Simulation summary

1. rock-salt PbSe (Fm-3m, no. 225): rSCAN calculated min. direct gap 0.590 eV [experiment: smallest direct gap = 0.29 eV (rocksalt, 300 K)]
2. rutile VO2 (P42/mnm), -1% biaxial strain in the (001) plane: MACE-MPA-0 (machine-learned potential) (remark: doubtful: it relaxed to a cell whose proportions differ from the given one's by over 8%) E(ε) − E(0) 1.833 meV/atom, mean biaxial stress (tension positive) -2.909 GPa
3. WMoS4, sheet, +3% uniaxial strain in its plane, at right angles to a shortest lattice vector, other dimensions held: HSE03 calculated bandgap 1.95 eV
4. K2PtBr4 (P4/mmm): PBE (remark: doubtful) harmonic mean of the directional hole effective masses 4.161 m_e
5. Tl₃AsSe₂S (Cm, no. 8): PBE calculated bandgap 0.92 eV
6. Zr₂Pd₃AlCl₂ (I-4m2, no. 119), cell parameters taken from Ti₂Pd₃AlCl₂: optB88-vdW electronic DOS in a window of about ±0.2 eV centered on the Fermi energy 0.593 states/eV per atom
7. NaLaZr₂O₆ (Imm2, no. 44): PBEsol E_form -3.24 eV/atom
8. CdZn3SO3 (Pm), -0.75% biaxial strain in the (001) plane: PBEsol cell length a 5.432 Å, b lattice parameter 3.438 Å, unit cell dimension c 6.270 Å, D_calc 5.513 g/cm³, mean nearest-neighbor separation 2.024 Å, d_min(Cd–first shell) 2.177 Å
9. AgCoO₂ (R-3m, no. 166), +4.5% shear deformation between [0001] and [11-20]: PBEsol lowest Γ-point phonon frequency excluding acoustic modes (imaginary reported as negative) 88.83 cm-1
10. Sn₂Si₃C₄Ge (R3m, no. 160): revPBE electronic DOS in a window of about ±0.2 eV centered on the Fermi energy 0.101 states/eV per atom
11. MnCoAlSi (F-43m, no. 216), uniaxial ε_[111] = +1.5%, ε⊥ = 0: vdW-DF-C09 mean Fermi speed 3.025 10⁵ m/s, E(ε) − E(0) 3.083 meV/atom, σ (uniaxial, tension positive) 5.315 GPa
12. MoC (P6₃/mmc, no. 194), cell parameters taken from MoN: PBEsol mean nearest-neighbor separation 2.157 Å, C-site bond length averaged over the 6 nearest neighbours 2.157 Å